Calculated properties

We ran GAM on cesium scandium cadmium iodide (CsScCdI<sub>6</sub>) in P312 and found that its mean electronic dielectric constant ε<sub>∞</sub> is 3.828, its n<sub>∞</sub> (orientational average) is 1.956 and its birefringence (n<sub>e</sub> − n<sub>o</sub>) is -0.268.

We ran DFT-PBEsol on CdGaAsSe in R3m (on the lattice of CdInAsSe) (remark: without LO-TO splitting) and found that its ω<sub>max</sub>(Γ) is 200 cm-1.

We ran WC on NaO<sub>2</sub>F<sub>2</sub> in C2/m and found that its atomic volume is 13 Å³/atom.

When silver vanadium selenide (Ag<sub>3</sub>VSe<sub>4</sub>) in P-43m is calculated with LAK (remark: doubtful: it includes the strain energy of another functional's geometry), the formation energy per atom is -0.4 eV/atom.

When Y6Mg2AlIn3 in I4mm (on the lattice of Y6Zn2AlIn3) is calculated with DFT-PBEsol, the density of states N(E) averaged over approximately E<sub>F</sub> ± 0.4 eV is 0.655 states/eV per atom.

When Rb<sub>2</sub>ZnGeTe<sub>4</sub> in I-42m is calculated with hybrid DFT (HSE06), the lowest zone-centre optic mode frequency (negative when imaginary) is 43.29 cm-1.

When hafnium vanadium phosphide (HfV<sub>3</sub>P<sub>2</sub>) in I4mm is calculated with DFT (LDA) (remark: doubtful: it includes the strain energy of another functional's geometry), the formation energy per atom is -0.9 eV/atom.

When InGaY2N4 in R3m (+1.2% uniaxial strain along [11-20]) is calculated with DFT-PBEsol (remark: doubtful), the static dielectric constant is 14.

When vacancy-ordered double perovskite cesium zirconium bromide is calculated with DFT-PBEsol, the formation energy per atom is -1.8 eV/atom. In experiments on it, the formation enthalpy is -1665 kJ/mol, or -1.917 eV/atom (298 K).

When GaAl<sub>2</sub>AsN<sub>2</sub> in P3m1 is calculated with hybrid DFT (HSE06), the density of states N(E) averaged over approximately E<sub>F</sub> ± 0.4 eV is 0.094 states/eV per atom.

We ran SG4 on lithium copper sulfide (LiCuS) in P-6m2 and found that its atomic volume is 15 Å³/atom.

When indium gallium aluminum phosphide (In<sub>4</sub>GaAlP<sub>6</sub>) in P3m1 is calculated with DFT-PBEsol, the isotropic aggregate V<sub>S</sub> is 2.857 km/s and the θ<sub>D</sub>^el is 330.6 K.

We ran hybrid DFT (HSE06) on ZnAl2O4 spinel in Fd-3m and found that its calculated band-gap energy is 6.0 eV.

We ran r2SCAN+D3(BJ) on alpha-tin monoxide in P4/nmm (-3% uniaxial strain along [110], other dimensions held) and found that its lowest zone-centre optic mode frequency (negative when imaginary) is 116.9 cm-1.

We ran PET-OMat-S (machine-learned potential) on In5BAs2Sb4 in P3m1 and found that its atomic volume is 32 Å³/atom.

When Al5InAs6 in P-31m (-2% uniaxial strain along [1-100]) is calculated with DFT-PBEsol, the density of states N(E) averaged over approximately E<sub>F</sub> ± 0.4 eV is 0.305 states/eV per atom, the strain energy is 1.482 meV per atom and the uniaxial stress (tension positive) is -1.382 GPa.